CuAu-type MnRh by OFR2 -> total magnetic moment per atom 2.0 μB/atom